Calculations on V_O + 2 H near the a-Al2O3/a-SiO2 interface (within non-crystalline Al2O3, 5.2 Å from interface no. 1) with r2SCAN (remark: one site in one model; the passivant doesn't stay bonded at the defect; includes a wider rearrangement of the stack; an unsure charge correction; the same calculation in HSE06 missed its lab check) yield a thermodynamic transition level ε(+4/+2) relative to the valence band maximum of amorphous Al2O3 of 1.30 eV.